With r²SCAN+rVV10, we obtain for Re on Ge's site in α-GeSe (space group Pnma) (remark: this charge state isn't settled) a nearest-neighbor Re-Ge distance (charge state -2) of 2.42 Å and an off-centre displacement of the Re atom at charge -2 of 0.96 Å.